Simulation summary

1. beta-SiC, Zn substituting for Si (ZnSi), 3C polytype, charge +1, spin 3/2, about Td symmetry, nucleus: Si with 4 C at 1.88 to 1.89 Å, 4.64 Å from the atom with the most spin, mean of 12 alike: r²SCAN on HSE06 geometries net spin on the atom (in its Voronoi cell) 0.004 electrons